Calculated properties

At the transition-state theory on HSE06-D3(BJ)//r2SCAN+rVV10 with a CCSD(T) cluster correction level, the reaction GeH3SiH3(g) + H* → GeH3* + SiH4(g) (exchange with a surface group; the molecule's Ge atom gives one of its own H atoms to the leaving group, and takes the surface's) at a surface Si atom on H-covered Si(001)-2×1 (2.36 nm² cell) (remark: not checked against measurements) shows a base-10 logarithm of the forward reaction rate (s⁻¹ per vacant site) for the gaseous reactant at 1 Torr and 400 °C of -7.3, a base-10 logarithm of the forward reaction rate (s⁻¹ per vacant site) for the gaseous reactant at 1 Torr and 600 °C of -5.0, a base-10 logarithm of the forward reaction rate (s⁻¹ per vacant site) for the gaseous reactant at 1 Torr and 800 °C of -3.5, a base-10 logarithm of the forward reaction rate (s⁻¹ per vacant site) for the gaseous reactant at 1 Torr and 1000 °C of -2.4, a log10 k for the surface reaction of the adsorbed reactant (k in s⁻¹, 400 °C) of 0.5 and a log10 k for the surface reaction of the adsorbed reactant (k in s⁻¹, 600 °C) of 3.4.

At the optB88-vdW on rev-vdW-DF2 geometries level, an ordered monolayer of the phosphonic acid C6H2F5O3P (R-PO(OH)2 → RPO3H* + ½ H2, R = pentafluorophenyl) on bare (100) surface of TiN (grafting density 3.74 molecules/nm², 2 per simulation cell) (remark: this kind of calculation missed its lab check; such changes were mostly too negative; noisy by about 0.05 eV) shows a work function shift ΔΦ on coating of 1.78 eV.

At the hybrid DFT (HSE06) level, polar orthorhombic Hf$_{0.5}$Zr$_{0.5}$O$_2$ whose cation sites are 6.25% Gd and 3.12% Si, with 1.56% of the O sites vacant to compensate (fully relaxed (zero stress), one Zr$_{15}$Hf$_{14}$Gd$_2$SiO$_{63}$ SQS realization, single ferroelectric domain, Voigt axes 1 ∥ long lattice vector and 3 ∥ P counted from fluorite) (remark: not checked against measurements) shows a piezoelectric charge coefficient (d33) of -0.6 pm/V, a piezoelectric charge coefficient (d31) of -2.3 pm/V, a piezoelectric charge coefficient (d32) of -1.6 pm/V, a piezoelectric charge coefficient (d15) of -0.1 pm/V, a piezoelectric charge coefficient (d24) of 9.4 pm/V and a clamped-film piezoelectric coefficient d33,f along c of -1.74 pm/V.

According to PBEsol + dilute-defect thermodynamics, an added Mo atom in Al$_8$Mo$_3$ (#12) (on the Al sublattice, displacing the host Al, monoclinic cell with β = 101°) (remark: not checked against measurements) has an effective E$_f$ of the defect in stoichiometric material at low T of 5.45 eV.

At the optB88-vdW//rev-vdW-DF2 level, the reaction Hf(N(CH3)2)4(NH2)* → Hf(N(CH3)2)3(NH2)* + N(CH3)2* on Hf/N-terminated HfN(100) (remark: the same calculation in rev-vdW-DF2 missed its lab check) shows an E$_a$ from the adsorbed reactant of 0.68 eV.

At the DD-RSH-CAM level, Bi on Al's site in GaAlSb2 (P-4m2) (an ordered alloy) (remark: spin-orbit coupling matters here, and is left out) shows a (+1/0) charge transition level above the VBM of 0.60 eV and a (+1/0) charge transition level below the CBM of 0.56 eV.

At the rev-vdW-DF2//r2SCAN+rVV10 level, the reaction Zr* + F* + C2H6(g) → Zr(C2H5)* + HF(g) at a top Zr atom (originally bonded to 6 F; already out on the surface, 6.4 Å from its lattice site) on fluorinated m-ZrO$_2$(-111) with 18.0 F/nm² (restructured surface, 1.33 nm² supercell) (remark: not checked against measurements; includes a rearrangement of the surface; the surface has many rebuilt forms, and lower ones may exist; the surface is metastable, as it has a lower form) shows a reaction energy of the ligand's uptake of 2.67 eV.

At the RPBE//rev-vdW-DF2 level, the reaction MoH2Cp2* → MoH2(cyclo[CCHCHCHCH])(Cp)* + H* on Mo(321) precovered with 1.8 (Cp) per nm² (periodic surface cell of 1.67 square nanometres) shows a transition-state destabilization relative to the clean surface, both energies referenced to the gas (positive = less stable) of 1.91 eV.

At the r2SCAN+rVV10 level, a free-standing (001) film of 6 cation layers cut from polar orthorhombic (Pca21) HfO2 (polar axis c, 1×2 cell, with 2 × (OH⁻ added on the positive face and H⁺ added on the negative face), doped with 1 Al for Hf and 1 F for O per 52 Å² cell, dopants in the middle layers) (remark: not checked against measurements) shows a layer-resolved mean bond-vector change on doping, cation layer 1 from the positive polar surface of 0.01 Å, a layer-resolved mean bond-vector change on doping, cation layer 2 from the positive polar surface of 0.02 Å, a layer-resolved mean bond-vector change on doping, cation layer 3 from the positive polar surface of 0.06 Å, a layer-resolved mean bond-vector change on doping, cation layer 4 from the positive polar surface of 0.33 Å, a layer-resolved mean bond-vector change on doping, cation layer 5 from the positive polar surface of 0.55 Å and a layer-resolved mean bond-vector change on doping, cation layer 6 from the positive polar surface of 0.61 Å.

At the optB88-vdW//rev-vdW-DF2 level, the reaction Ir(MeCp)(cod)* → Ir(cod)* + (MeCp)* on Ir(211) precovered with 1.1 (MeCp) per nm² (1.82 nm² cell, cod: 1,5-cyclooctadiene) (remark: the same calculation in rev-vdW-DF2 missed its lab check on clean surfaces' barriers; it binds differently on the clean surface) shows a transition-state destabilization relative to the clean surface, both energies referenced to the gas (positive = less stable) of 0.48 eV.

At the DFT (r2SCAN) level, an O atom (bonded to 1 In and 2 Ga; 2.87 Å from the defect) at an O vacancy with one H 2.1 Å away (charge -1; as H on metal; the missing O was bonded to 2 Ga and 1 Zn; the metals nearest to the vacant site are Ga at 1.6 Å, Zn at 1.9 Å, Ga at 1.9 Å, Ga at 2.7 Å and Zn at 3.4 Å) in amorphous mixed oxide of indium, gallium and zinc in the atomic proportions 2:1:1 (remark: not checked against measurements; a learned potential made the glass; it may ionize in a larger cell; metals trap two of the electrons, and in HSE06 such forms are almost never as stable as charge +1; without the cell's charged background, about 0.2 eV higher per unit of positive charge; with the core hole its sign may differ) shows an initial-state chemical shift of the O 1s binding energy from its mean in the defect-free film of 0.16 eV and an O 1s binding energy shift in the initial-state approximation, relative to the same atom without the defect of 0.32 eV.

At the r2SCAN molecular dynamics level, the P PKA in InP (indium monophosphide) (#216) (PKA bonded to 4 In, 144-atom supercell, T = 0 K, recoil about 3° off [-1-1-1] and 3° from the direction to a bonded neighbor, impact parameter 0.1 Å with the In atom 2.5 Å ahead, single trajectory at a PKA energy of 17.2 eV) (remark: may be off, as a trajectory didn't conserve energy well) shows a PKA displacement magnitude Δr(t = 39.32 fs) of 0.54 Å, a PKA displacement magnitude Δr(t = 57.67 fs) of 1.57 Å, a PKA displacement magnitude Δr(t = 87.47 fs) of 2.82 Å, a PKA displacement magnitude Δr(t = 132.72 fs) of 3.00 Å, a PKA displacement magnitude Δr(t = 195.33 fs) of 3.42 Å and a PKA displacement magnitude Δr(t = 289.25 fs) of 3.27 Å.

According to DD-RSH-CAM, a substitutional In impurity at the Ta site ($\mathrm{In_{Ta}}$) in LiNbO3-type lithium metatantalate has a (+3/+2) charge transition level above the VBM of 1.92 eV, a (+3/+2) charge transition level below the CBM of 4.62 eV, a (+2/-1) charge transition level above the VBM of 2.13 eV and a (+2/-1) charge transition level below the CBM of 4.41 eV.

At the LAK on r2SCAN geometries level, a Ga atom (neighbours O at 1.81, 1.82, 1.85 and 1.86 Å; nearest metal Ga at 3.08 Å; 3.98 Å from the defect) at an O vacancy holding one H (charge 0; as H on metal; the missing O was bonded to 1 Ga and 2 Zn; nearest metals Zn at 1.6 Å, Zn at 1.8 Å, Ga at 2.2 Å, Zn at 3.3 Å and Ga at 3.3 Å) in low-density a-InGaZnO$_4$ model with ρ = 5.53 g·cm⁻³ (remark: not checked against measurements; a learned potential made the glass; the isotropic part lacks core polarization; this form is never the stable one in HSE06) shows a ⁶⁹Ga isotropic HFC constant of 83.9 MHz, a ⁶⁹Ga principal hyperfine coupling (smallest in magnitude) of 80.3 MHz, an intermediate-magnitude ⁶⁹Ga A-tensor principal component of 80.5 MHz and a largest-magnitude ⁶⁹Ga A-tensor principal component of 91.0 MHz.

According to PBEsol on HSE06 geometries, a substitutional Co impurity at the Sn site ($\mathrm{Co_{Sn}}$) in tetragonal rutile tin(IV) oxide (charge +1, spin 1, about C2v symmetry, nucleus: Co with 6 O at 1.81 to 1.99 Å, part of the defect and with the most spin) (remark: the ground state is unsure; another electronic state than HSE06's; not a gapped ground state in this method) has a net spin within the atom's Voronoi cell of 1.018 electrons.

At the ωB97X-D3(BJ) level, the reactant complex of the gas-phase protolysis WOCl4 + HN(CH3)2 → WO(N(CH3)2)Cl3 + HCl (singlet) shows a S$_{rel}$ (298 K, 1 bar, separated reactants as zero) of -177.1 J/(mol K) and a sum of Hirshfeld charges on the atoms of the first reactant of -0.16 e.

According to HSE06-D3(BJ)//r2SCAN+rVV10, the etch step Cl2(g) → Cl (on its neighbour Ge) + Cl (on the site's own Ge), with the surface's Ge-Ge (the named bond) parted (the first reaction of Cl2 near the Ge-Ge chain bond of (*Ge)(*GeF)GeF2; once the site has reacted with 1 F2) on mono-F-terminated Ge(110), one F per top-layer Ge (in-plane supercell area: 1.36 nm2) (remark: not checked against measurements) has an E$_{ads}$ before reaction (negative = bound) of -0.30 eV and an energy of reaction, separated reactants to product of -2.29 eV.

According to DD-r2SCAN, the Mg-Ca pair ($\mathrm{Mg_{Al}}$–$\mathrm{Ca_{Al}}$) in 2H-aluminium nitride (global-minimum configuration found for each charge state) (remark: the spin is unsure; not checked against measurements) has a lowest eigenvalue of the elastic dipole tensor in charge state 0 (positive for lattice expansion) of 17.9 eV, a second-largest principal component of the elastic dipole tensor for charge state 0 (positive if the defect expands the lattice) of 25.9 eV and a largest principal value of the elastic dipole tensor in charge state 0 (positive for lattice expansion) of 26.5 eV.

According to rev-vdW-DF2, the transition state for O penetration into the Ti(0001) surface (1.9 O/nm², most stable surface site ↔ most stable subsurface site within the top 2.15 Å) (remark: magnetic, but relaxed without spin) has a signed vertical distance of O above the clean slab's top atoms of -0.24 Å, a d$_{min}$(O–Ti) of 1.93 Å and a Bader net atomic charge Q(O) of -1.37 e.

According to optB88-vdW//rev-vdW-DF2, Me-amd adsorbed on Ru(10-15) precovered with 11.8 O per nm² (1.35 nm² cell, Me-amd: N,N'-dimethylacetamidinate) (remark: the same calculation in rev-vdW-DF2 missed its lab check on clean surfaces; the search may have missed a lower arrangement of the layer) has an E$_f$ [CH$_4$(g)/NH$_3$(g)/H$_2$(g) reference] of 2.56 eV and an E$_{ads}$ − E$_{ads}$(clean surface), positive if weaker of 0.75 eV.

According to ωB97X-D3(BJ), the gas-phase protolysis Ta(OH)3Cl2 + H2O → Ta(OH)4Cl + HCl has a ΔS of reaction at 1 bar and 298 K of -10.0 J/(mol K) and a ΔZPE of reaction of -5.7 kJ mol⁻¹.

At the r2SCAN+rVV10 level, one HF molecule in a-GeSe$_2$ (energetically preferred site in one glass model, centered 2.66 Å from the nearest atom of the unperturbed network, closest approach H–Se at 2.13 Å, guest at rest) (remark: a learned potential made the glass) shows a QTAIM charge of the molecule of -0.11 e, a separation of the bonded atoms in the molecule of 0.968 Å, a largest atomic displacement u$_{max}$ (glass atoms only) of 0.40 Å and an energy cost of deforming the glass of 0.10 eV.

At the harmonic transition-state theory on r2SCAN+rVV10//rev-vdW-DF2 level, the reaction cyclo[CH(SiI2)CHCHCHCH]* → cyclo[CH(SiI)CHCHCHCH]* + I* on Mo/Si-terminated tetragonal MoSi2(110) (remark: the same calculation in rev-vdW-DF2 missed its lab check on barriers; the saddle has no imaginary mode on a rigid slab) shows a decadic logarithm of the forward rate coefficient in s⁻¹ at 200 °C of 6.5, a decadic logarithm of the forward rate coefficient in s⁻¹ at 300 °C of 7.5, a decadic logarithm of the forward rate coefficient in s⁻¹ at 400 °C of 8.2 and a log10 k$_b$ (s⁻¹ per site, unit coverages) at 300 °C of 5.8.

According to HSE06 on r2SCAN+rVV10 geometries, polar orthorhombic (Pca21) ZrO2 with Ca on 6.25% of the cation sites and compensating vacancies on 3.12% of the O sites ((001) film at +2% biaxial strain, one quasi-random Zr30Ca2O62 cell, uniform polarization reversal through the tetragonal structure) (remark: not checked against measurements; the polar phase is strongly distorted; the tetragonal structure is distorted; the reversed state isn't stable) has a kinetic barrier to reach the tetragonal polymorph of 4.2 meV per formula unit.